Calculated properties

Calculations on VAu₄ [C2/m] with PBEsol yield a lattice parameter along the a axis of 9.069 Å, a unit-cell parameter b of 3.975 Å, a c lattice constant of 6.407 Å, a ρ of 17.02 g/cm³, a mean nearest-neighbour distance of 2.798 Å and a ∠(a, c) of the conventional cell of 134.9 degrees. With GFN1-xTB (tight binding), we obtain for Nb7Sn [I4/mmm] (+2.4% biaxial strain in the (110) plane) a volume of 18.7 A^3/atom. Calculations on Ti₂WAl₂ [P4/mbm] with WC (remark: doubtful: it includes the strain energy of another functional's geometry) yield a formation energy of -0.15 eV/atom. Calculations on TaAg₂Cu [P4/mmm] with PET-OMat-S (machine-learned potential) yield a G_Hill of 37.78 GPa, an E_VRH of 102.8 GPa, an elastic constant C11 of 212.2 GPa, an elastic constant C12 of 74.79 GPa, an elastic constant C13 of 92.71 GPa and an elastic constant C33 of 163.5 GPa. Calculations on Nb₂MoIr₃Co₆ [Pmmm] ((001) in-plane biaxial strain of +2.4%) with PET-OMat-S (machine-learned potential) yield a volume of 13.4 A^3/atom. Calculations on Ba₂ScNbO₆ [Amm2] ((010) in-plane biaxial strain of -4.5%) with PBEsol yield a volume of 13.1 A^3/atom. With PBEsol, we obtain for Ti₃Ag₃Au [Cmmm] a net magnetization of 0.07 μB/atom. Experiment gives As2S3 (phase not stated) a smallest direct gap of 2.9 eV (single crystal, 10 K, strong direct-transition edge, optical absorption). Calculations on orpiment (As₂S₃) [P2₁/c] with BLYP+D3 yield a calculated lowest direct bandgap of 2.125 eV. With HSE06, we obtain for K₂MgCl₂I₂ [I4/mmm] a lowest photon energy hν with α ≥ 10 μm⁻¹ of 5.962 eV, a reflectance at 589 nm of 7.735 %, a real part of the complex refractive index at 589 nm of 1.771, an extinction coefficient at 589 nm of 0.000, a real part of the complex refractive index at 193 nm of 2.350 and an extinction coefficient at 193 nm of 0.247. With HISS, we obtain for Co₂InAg₃Cu₄ [Amm2] a net magnetization of 0.37 μB/atom. With EAM (force field), we obtain for MgCo₂Pd₉ [I4/mmm] a G_Hill of 46.04 GPa, an E_VRH of 127.3 GPa, an elastic constant C11 of 242.1 GPa, an elastic constant C12 of 121.2 GPa, an elastic constant C13 of 170.7 GPa and an elastic constant C33 of 222.7 GPa. With MACE-MPA-0 (machine-learned potential), we obtain for LuBiH2O2S2 [Pm] a volume of 16.4 A^3/atom. With MACE-MPA-0 (machine-learned potential), we obtain for ordered CdSe₀.₂Te₀.₈ [I4̄] a G_Hill of 12.49 GPa, an E_VRH of 33.43 GPa, an elastic constant C11 of 47.77 GPa, an elastic constant C12 of 25.57 GPa, an elastic constant C13 of 29.79 GPa and an elastic constant C33 of 43.45 GPa. With HSE06, we obtain for Sn₂Cr₃S₈ [C2/m] a net magnetization of 0.65 μB/atom. With r²SCAN, we obtain for WCu6Al5 [Cmmm] a calculated VBM–CBM gap of 0.00 eV. With r²SCAN, we obtain for Tl2PBi [I-42d] a volume of 33.7 A^3/atom.